Computed values

Calculations on interstitial Zn in Si-rich a-SiN:H (13 at.% H) (total charge 0, sample mean over the set of cells) with DFT-r2SCAN (remark: the glass is a bond-switching model) yield a saddle-point strain energy of the amorphous network during migration of 2.40 eV.